Simulation summary

| crystal | system | functional | remark | result |
|---|---|---|---|---|
| hydroxyl-terminated monoclinic-phase ZrO2(001) carrying 7.5 bridging OH groups per nm², after 5.6 OH groups per nm² were each replaced by one F | reaction OH(surface) + 1/2 F2(g) → F(surface) + 1/2 O2(g) + 1/2 H2(g), 1.07 nm² surface cell | HSE06//r²SCAN+rVV10 | not checked against measurements | mean reaction energy (from zero up to this coverage) -0.74 eV |
| O/NiSi(010) (coverage 7.1 atoms nm⁻², clean starting surface, Pnma cell with b shortest) | reaction O(g) → O(surface), 1.13 nm² surface cell | rev-vdW-DF2//r²SCAN+rVV10 | not checked against measurements; a rebuilt layer, which a real surface needn't reach; the starting surface has a lower form | mean reaction energy (from zero up to this coverage) -6.84 eV |
| initially clean bixbyite In2O3(111) with 6.8 adsorbed H atoms per nm² | reaction 1/2 H2(g) → H(surface), 1.78 nm² surface cell | r²SCAN+rVV10 | not checked against measurements; a rebuilt layer, which a real surface needn't reach; electrons probably enter the slab's conduction band, so it's sensitive to the cell and method | mean reaction energy (from zero up to this coverage) -0.34 eV; mean reaction energy (from 4.5 per nm² up to this coverage) -0.24 eV |
| initially bare Al(100), after adsorbing 18.9 S per nm² | reaction 1/2 S2(g) → S(surface), 1.27 nm² cell | RPBE//r²SCAN+rVV10 | r2SCAN+rVV10 missed its lab check; a rebuilt layer, which a real surface needn't reach | mean reaction energy (from zero up to this coverage) -2.10 eV; mean reaction energy (from 12.6 per nm² up to this coverage) -2.05 eV |
| (001) surface of anatase TiO2, initially clean, following adsorption of 1.6 HF nm⁻² | reaction HF(g) → HF(surface, split or whole), 1.28 nm² surface cell | HSE06//r²SCAN+rVV10 | not checked against measurements; a rebuilt layer, which a real surface needn't reach; the starting surface has a lower form | mean reaction energy (from 0.8 per nm² up to this coverage) -2.43 eV |
| H/4H-SiC(11-20) at 14.9 H per nm², starting from the bare surface | reaction H(g) → H(surface), 1.07 nm² surface cell | rev-vdW-DF2//r²SCAN+rVV10 | r2SCAN+rVV10 missed its lab check on metals | mean reaction energy (from zero up to this coverage) -3.64 eV |
| bare Ir(100) following iodine adsorption, 6.8 × 10¹⁴ cm⁻² I added | reaction 1/2 I2(g) → I(surface), 1.18 nm² surface cell | r²SCAN+rVV10 | this method missed its lab check | mean reaction energy (from zero up to this coverage) -2.14 eV; mean reaction energy (from 3.4 per nm² up to this coverage) -1.60 eV |
| bare Ta(110) following chlorine adsorption, 13.0 × 10¹⁴ cm⁻² Cl added | reaction Cl(g) → Cl(surface), 0.92 nm² surface cell | rev-vdW-DF2//r²SCAN+rVV10 | r2SCAN+rVV10 missed its lab check | mean reaction energy (from zero up to this coverage) -4.02 eV |